DFT results

Crystal  Symmetry  Case  Method  Remark  Result  experimental value
Ni3P  Cmcm  -  HISS  -  calculated band gap 0.00 eV  Ni3P (I-4): band gap 0 eV (a metal, no gap)
ordered Mg0.5Cd0.5Se  #8  -  HISS+SOC  -  calculated band gap 2.71 eV  -
LuYO3  #62  -  MACE-MPA-0 (machine-learned potential)  -  formation energy -3.72 eV/atom  -
Ag4LaMg5  #123  -  GGA-PBEsol  -  formation energy -0.21 eV/atom  -
CuAuCa2  #123  Cu-site Ag (AgCu), 1/8 substitution  HSE  -  substitution energy -0.46 eV  -
Sc2Zn  I4/mmm  -  DFT-LDA  doubtful: it includes the strain energy of another functional's geometry  formation energy -0.20 eV/atom  -
MnSrCs2Br6  #164  neutral Li interstitial defect (Li_i), 30-atom supercell, referenced to the pure elements  DFT-LDA  doubtful: it includes the strain energy of another functional's geometry  formation energy -0.01 eV  -
InZnLa  #157  Zn-site Ga (GaZn) (next to 3 In and 6 La), 1/9 substitution  r²SCAN  -  lattice constant a 7.592 Å; lattice constant c 4.542 Å; mean distance from the doped site to its 9 nearest neighbours 3.126 Å; change in volume per atom 0.453 %  -
VZnO3(001) surface  #2  film 15.0 angstroms in thickness  r²SCAN  -  largest spin moment on one atom 0.816 μB  -
Mo2Nb2C3  #12  -  r²SCAN  doubtful: the cell may not be fully relaxed  lattice constant a 10.36 Å; lattice constant c 5.370 Å  -
Ti4Li3O8  #12  Ti-site Hf (HfTi) (site 1 of 3), 12.5% Hf-doped  r²SCAN  -  density of states within about 0.4 eV of the Fermi level 0.253 states/eV per atom  -
BiPbO2Cl(110) surface  #63  film 20.4 angstroms in thickness  WC  -  electron affinity 3.25 eV  -